Calculated properties

B3LYP-D4/C-PCM gives the first intermediate in the aqueous cleavage of the Si-N bond of Si(NHSiH3)3-NH2 (a cluster model of silicon nitride) by water (helped by H3PO4) (3 further explicit waters, etchant at 1 mol/L, associative path; at this point: adduct) a Si-N distance (bond to the leaving group) of 2.034 Å, a Si-O distance (new bond) of 1.820 Å and an angle between the new bond and the bond to the leaving group of 177 degrees. ωB97X-D3(BJ) gives gaseous ScCl2(NHMe)⁻ (doublet, anion of: dichloro(methylamido)scandium) a zero-point energy of 1.478 eV. r²SCAN-D4//ωB97X-D3(BJ) gives the polar dissociation of an isolated SnH3(SiH3) molecule to SnH2(SiH3)⁺ and H⁻ by electron impact (remark: not checked against measurements) a thermochemical threshold energy at 0 K of 9.66 eV. RPBE predicts that Ag on Ni's site at the 1/2⟨110⟩ edge dislocation in Ni [Fm-3m] (Burgers vector 1/2⟨110⟩, line along ⟨112⟩, glide plane (111), one defect per 8.7 Å of line) (remark: the same calculation in r2SCAN missed its lab check) has a binding energy to the dislocation (positive if they attract) of 0.48 eV. HSE06 on r²SCAN geometries predicts that an O atom (bonded to 1 In, 1 Ga and 2 Zn; 3.62 Å from the defect) at interstitial H (charge +1; as a hydroxyl; nearest metals Zn at 2.4 Å, Zn at 2.5 Å, Ga at 2.6 Å, In at 2.8 Å and Zn at 2.8 Å) in amorphous InGaZnO4 (cooled at 270 K/ps) (remark: such values missed their lab check; a learned potential made the glass; includes a lasting rearrangement of the glass) has a quadrupole coupling C_Q of ¹⁷O of -1.53 MHz. rev-vdW-DF2 on r²SCAN+rVV10 geometries predicts that one CO2 molecule in amorphous hydrogenated silicon carbide (a-SiC:H) containing 42 at.% hydrogen (Si40C44H60 model) (at the bottleneck in one periodic cell, closest contact 2.00 Å between C of the gas and H of the glass, opening centred 1.48 Å from the nearest atom of the undisturbed structure) (remark: not checked against measurements; the glass is a bond-switching model; for the intact gas, which may also react with the glass) has a barrier to permeation (highest point of the easiest path through the glass, relative to the free gas) of 1.03 eV and a barrier to diffusion (highest point of the easiest path through the glass, relative to the lowest site) of 1.31 eV. transition-state theory on rev-vdW-DF2//r²SCAN+rVV10 predicts that the etch step (*Si)GeHF2 + HF(g) → *SiH + GeHF3(g) (HF breaking the last Ge-Si back bond) on (111)-oriented silicon in which every top surface atom carries one H atom (1.15 nm² surface cell) (remark: r2SCAN+rVV10 missed its lab check on barriers) has a log10 of the rate of crossing the barrier in s⁻¹ (from the gas at 1 Torr, per free site, 25 °C) of -20.6, a log10 of the rate of crossing the barrier in s⁻¹ (from the gas at 1 Torr, per free site, 250 °C) of -10.7, a log10 of the rate of crossing the barrier in s⁻¹ (from the gas at 1 Torr, per free site, 600 °C) of -5.3, a log10 of the rate constant of crossing the barrier in s⁻¹ (from the adsorbed state, 25 °C) of -16.2, a log10 of the rate constant of crossing the barrier in s⁻¹ (from the adsorbed state, 250 °C) of -4.2 and a log10 of the rate constant of crossing the barrier in s⁻¹ (from the adsorbed state, 600 °C) of 2.2. harmonic transition-state theory on r²SCAN+rVV10//rev-vdW-DF2 predicts that the dehydrogenation of NH3* to NH2* by adsorbed N,N'-dimethylacetamidinate to form the adsorbed amidine on Ru(10-11) (HMe-amd: N,N'-dimethylacetamidine, Me-amd: N,N'-dimethylacetamidinate) (remark: the same calculation in rev-vdW-DF2 missed its lab check on barriers; the barrier may be too low, as DFT didn't follow the whole path) has a log10 of the forward rate constant in s⁻¹ (200 °C, per site at unit coverages) of 2.1, a log10 of the forward rate constant in s⁻¹ (300 °C, per site at unit coverages) of 3.7, a log10 of the forward rate constant in s⁻¹ (400 °C, per site at unit coverages) of 4.8 and a log10 of the backward rate constant in s⁻¹ (300 °C, per site at unit coverages) of 5.4. HSE06 on r²SCAN geometries gives an In atom (bonded to 6 O; to 5 O without the defect; 2.49 Å from the defect) at interstitial H (charge -1; as a hydroxyl; nearest metals In at 2.2 Å, In at 2.4 Å, In at 2.5 Å, In at 3.0 Å and In at 3.4 Å) in In2O3 in the amorphous phase (remark: such values missed their lab check, which had only other elements; a learned potential made the glass; it may ionize in a larger cell; metals trap two of the electrons, and in HSE06 such forms are almost never as stable as charge +1) a quadrupole coupling C_Q of ¹¹⁵In of 262 MHz. r²SCAN+rVV10 gives a surface Si atom (bonded to 4 Ni and Si, and to O of the adsorbate; 0.1 Å above the adsorbate-free surface's top heavy atom) beside intact adsorbed SOCl2 on bare NiSi(010), in the setting Pnma, whose b is the shortest axis (coverage 0.89 per nm²) (remark: the thin slab distorts; the surface is metastable, as it has a lower form; at best metastable, as a reacted form is lower) a shortest bond length Si-Ni of 2.27 Å, a longest bond length Si-Ni of 2.41 Å, a bond length Si-Si of 2.48 Å and a bond length Si-O (to the adsorbate) of 1.74 Å. r²SCAN ΔSCF on r²SCAN+rVV10 geometries gives a surface Si atom (bonded to 3 O, and to N of the adsorbate; 1.4 Å below the adsorbate-free surface's top heavy atom) beside reacted HNCO (turned into CH2NO2 (with OH from the slab, on Si)) on α-cristobalite SiO2(101) surface with 4.9 single silanol groups per nm² (surface concentration Γ = 0.61 nm⁻²) (remark: its lab check passed, but had no case like this; other products may be lower) a core-level Si 2p3/2 binding energy (from the vacuum level of the adsorbate-free surface, calibrated to one measured line) of 108.65 eV, a core-level Si 2p3/2 binding-energy shift (relative to the substrate's own line) of 0.01 eV, an initial-state part of the Si 2p3/2 shift (relative to the substrate's own line) of 0.07 eV and a final-state (screening) part of the Si 2p3/2 shift (relative to the substrate's own line) of -0.06 eV. scalar-relativistic LDA gives the As–Ag pair (neutral atoms, isolated) (vs. E_cm, classical scattering on the repulsive part of V(r), lowest state found) (remark: not checked against measurements) a momentum-transfer cross section (at 100 eV) of 4.42 Å², a momentum-transfer cross section (at 300 eV) of 2.89 Å², a momentum-transfer cross section (at 1000 eV) of 1.59 Å² and a momentum-transfer cross section (at 3000 eV) of 0.839 Å². r²SCAN+rVV10 gives the reaction Si-O + HCl → Si-Cl + H-O of one molecule with one Si-O bond in porous organosilicate glass (SiCOH) with a CH3:Si ratio of 2:3 (Si27C18O45H54 model) (at one 1.63 Å bond picked for a low product, with the attacked Si bonded to 3 O and 1 C, and the leaving O to 2 Si at an angle of 151° to the bond, at the transition state) (remark: the glass is a bond-switching model) a Bader charge of the attacked Si of 3.05 e, a Bader charge of the leaving O of -1.52 e, a Bader charge of the molecule's Cl of -0.76 e and a Bader charge of the transferred H of 0.66 e. r²SCAN ΔSCF on r²SCAN+rVV10 geometries predicts that a C atom (bonded to 2 H and 2 C) of intact adsorbed EtCOOH on adsorbate-free W(110) (surface concentration Γ = 0.88 nm⁻²) (remark: its lab check passed, but had no case like this) has a core-level C 1s binding energy (from the Fermi level, calibrated to one measured line) of 284.98 eV. DFT (PBEsol) gives Hf3Nb2Ga3 [P63/mcm] (r2SCAN structure) a product ρλ of resistivity and mean free path (constant mean free path, along a) of 35.2 ×10⁻¹⁶ Ω m², a product ρλ of resistivity and mean free path (constant mean free path, along c) of 26.1 ×10⁻¹⁶ Ω m² and a product ρλ of resistivity and mean free path (constant mean free path, from the conductivity's mean over directions) of 31.5 ×10⁻¹⁶ Ω m². optB88-vdW//r²SCAN+rVV10 gives the reaction O-H* + HfCl4 → O-HfCl3* + HCl at a full inhibitor layer of aniline (bound by aniline + OH* → C6H6N* + H2O; 2.3 per nm²), less one molecule per cell, on hydroxylated m-ZrO2(-111) surface (4.5 bridging OH/nm²) (1.33 nm² supercell) (remark: not checked against measurements; the separated products may be too high) a reaction energy (from the separated reactants to the separated products) of -1.66 eV. r²SCAN+rVV10 predicts that a B1-MgO/B1-BeO (001) superlattice (7/1 stacking of cation planes, fully relaxed cell, P21 symmetry, pseudocubic setting a ≤ b) (remark: this method missed its lab check; functionals give different space groups) has a soft-mode frequency along a of 411 cm-1, a soft-mode frequency along b of 407 cm-1, a soft-mode frequency along c of 269 cm-1, a soft-mode share of the ionic permittivity along a of 0.62, a soft-mode share of the ionic permittivity along b of 0.65 and a soft-mode share of the ionic permittivity along c of 0.11. r2SCAN meta-GGA gives interstitial O in wurtzite GaN [P63mc] (net spin 1 μB at charge -1 and 0 μB at charge -2, in a metastable form at charge -2) (remark: one charge is never the lowest (negative U); such energies were too low in their lab check) a vertical photoionization energy (electron release from charge -2) of 1.35 eV and a vertical emission energy if radiative (hole capture at charge -2) of 1.02 eV. r2SCAN meta-GGA gives an O atom (bonded to 2 Ga and 1 Zn; 3.30 Å from the defect) at an O vacancy (charge 0; the missing O was bonded to 3 Ga; nearest metals Ga at 1.5 Å, Ga at 1.7 Å, Ga at 2.6 Å, Ga at 3.4 Å and Zn at 3.4 Å) in amorphous phase of In-Ga-Zn-O with 1:2:1 cation stoichiometry (remark: such values missed their lab check; a learned potential made the glass) a quadrupole coupling C_Q of ¹⁷O of 3.31 MHz and a field-gradient asymmetry η of 0.50. ωB97X-D3(BJ) predicts that the gas-phase protolysis IrF6 + HCl → IrClF5 + HF has a reaction entropy at 298 K and 1 bar of 13.9 J/(mol K) and a zero-point contribution to the reaction enthalpy of 3.2 kJ/mol. scalar-relativistic r²SCAN gives the Kr–Hf pair (neutral atoms, isolated) (energetically most favorable electronic state identified) an energy of the next electron configuration found above the lowest (3 Å apart) of 0.04 eV and an energy of the next electron configuration found above the lowest (3.25 Å apart) of 0.02 eV. LAK on r²SCAN geometries predicts that a Zn atom (bonded to 5 O; 2.31 Å from the defect) at interstitial H (charge -1; as a hydroxyl; nearest metals Zn at 2.3 Å, Zn at 2.3 Å, Zn at 2.5 Å, In at 2.7 Å and In at 3.1 Å) in amorphous phase of In-Ga-Zn-O with 4:2:3 cation stoichiometry (remark: such values missed their lab check; a learned potential made the glass; it may ionize in a larger cell; metals trap two of the electrons, and in HSE06 such forms are almost never as stable as charge +1) has a quadrupole coupling C_Q of ⁶⁷Zn of 11.2 MHz. LAK on r²SCAN geometries gives a Ga atom (neighbours O at 1.86, 1.87, 1.91, 1.92 and 2.18 Å; nearest metal Zn at 2.85 Å; 2.5 Å from the defect) at interstitial H (charge +1; as a hydroxyl; nearest metals Zn at 2.4 Å, Ga at 2.5 Å, In at 2.6 Å, In at 2.7 Å and In at 2.7 Å) in amorphous phase of In-Ga-Zn-O with 2:1:1 cation stoichiometry (remark: such values missed their lab check; a learned potential made the glass) a quadrupole coupling C_Q of ⁷¹Ga of -16.2 MHz and a field-gradient asymmetry η of 0.34. r2SCAN meta-GGA gives grain-boundary Zn in fcc Rh, S11 (113)[1-10] symmetric tilt boundary (one solute per 0.84 nm² of boundary area) (remark: this method missed its lab check) a segregation energy from a substitutional site in bulk Rh (negative if bound) (most stable site) of -0.13 eV. LAK on r²SCAN geometries gives ZnO (space group P63mc) with 2.08% Sb occupancy of the Zn sites (8.8×10²⁰ Sb atoms per cm³) (ordered neutral dopants, r2SCAN lattice parameters of the pristine host, site symmetry 3m, spin-orbit coupling neglected) (remark: not checked against measurements; another form is close in energy, and other methods may prefer it) a Fermi level above the conduction band edge (undoped host with as many electrons in jellium) of 1.026 eV. PBEsol on HSE06 geometries gives an O vacancy with added N (charge -1; 0.1 Å into the Si0.5Ge0.5 from the interface; nearest its centre are N at 0.0 Å, Si at 1.6 Å and Si at 1.6 Å) in a stack of SiO2/Si0.5Ge0.5(001) strained to Si (remark: atoms' shifts narrowly missed their lab check; one small model of the interface; the alloy is an ordered stand-in; includes a wider rearrangement of the stack; atoms move off their sites) an initial-state Si 2p binding-energy shift caused by the defect (one atom 4.0 Å from the defect's centre) of -0.27 eV, an initial-state O 1s binding-energy shift caused by the defect (one atom 4.1 Å from the defect's centre) of -0.24 eV, an initial-state Si 2p binding-energy shift caused by the defect (one atom 4.1 Å from the defect's centre) of -0.30 eV and an initial-state Ge 2p binding-energy shift caused by the defect (one atom 4.1 Å from the defect's centre) of -0.38 eV. ωB97X-D3(BJ) predicts that gaseous BMe3(NCMe)⁻ (doublet, anion of: (acetonitrile)trimethylboron) has a zero-point energy of 4.345 eV. DFT (PBEsol) gives Zn/Si co-substituted AlN in the layered hexagonal phase, kept flat, with cation-site fractions of 8.33% and 8.33%, respectively (on a wurtzite-phase (0001) template at 0% epitaxial strain, single quasirandom Al40Zn4Si4N48 supercell) (remark: not checked against measurements) an energy relative to the wurtzite film of 415.5 meV per formula unit. PBE0-D3(BJ) gives the gas-phase reaction PtMe2(cod) → PtMe(cod) + Me (cod: 1,5-cyclooctadiene) (remark: not checked against measurements) a bond dissociation enthalpy at 298 K of 292.3 kJ/mol and a reaction entropy at 298 K and 1 bar of 178 J/(mol K). r²SCAN+rVV10 gives the reaction O-H* + MoO2Br2 → O-MoOBr2(OH)* on W native oxide, modeled as a-WO3 with 4.1 OH/nm² (1.46 nm² supercell) (remark: not checked against measurements; includes a surface proton's move; one patch of a glass that a learned potential made) a reaction energy (from the separated reactants to the adsorbed products, with the surface annealed) of -0.68 eV. scalar-relativistic PBE0 predicts that an isolated pair of neutral Sb and I atoms (lowest electronic state found, head-on collision, by centre-of-mass energy) (remark: not checked against measurements) has a distance of closest approach (at 1000 eV) of 0.743 Å and a distance of closest approach (at 3000 eV) of 0.534 Å. r²SCAN+rVV10 predicts that Al(NMe2)3 adsorbed on hydroxylated α-Al2O3(0001), with 15.3 bridging OH per nm² (coverage 0.73 × 10¹⁴ cm⁻², molecular state) has a deformation energy of the surface of 0.85 eV, a deformation energy of the adsorbate of 1.37 eV, an interaction energy of the deformed adsorbate and surface of -4.13 eV and a nonlocal dispersion term of the adsorption energy of -0.74 eV.